Simulation summary

| crystal | space group | system | theory | remark | result |
|---|---|---|---|---|---|
| pristine GaN(10-10) | - | W atom (bonded to 6 F, and to N of the surface) of intact adsorbed WF6, adsorption density 1.01 nm⁻² | r²SCAN on r²SCAN+rVV10 geometries | partly dissociated, with a bond stretched by over 18%; less sure, as electrons probably drifted into a level that the hole pulls down | Bader charge of W (with the core hole, counting its charge) 2.94 e; adsorbate's gain of Bader electrons with the core hole (which overstates the charge transfer) 0.76 |
| adsorbate-free W(110) | - | surface W atom (bonded to 10 W, and to Zn of the adsorbate; level with the adsorbate-free surface's top heavy atom; one of 4 alike) beside the adsorbed product of the step ZnEt* → Zn* + Et* (earlier: ZnEt2 dissociates at its bond to Et), adsorption density 0.88 nm⁻² | r²SCAN on r²SCAN+rVV10 geometries | the product may have lower forms | Bader charge of W (ground state) -0.08 e; Bader charge of W (with the core hole, counting its charge) -0.69 e; range of the initial-state W 4f7/2 shifts over the like atoms (highest less lowest) 0.25 eV |
| Ta4N5 | No. 87 | W_i migration | DFT-r2SCAN | - | Bader charge of W (at the transition state) 1.44 e; magnetic moment of W (at the transition state) 0 μB; relaxation volume (at the transition state) 16.0 Å³; shortest W-N distance (at the transition state) 2.11 Å; shortest W-Ta distance (at the transition state) 2.72 Å |
| W atom inserted into amorphous LaAlO3 | - | q = 0, average of the lowest-energy sites of the cells | DFT-r2SCAN | a learned potential made the glass | Bader charge of W 0.31 e; net spin moment 0.0 μB |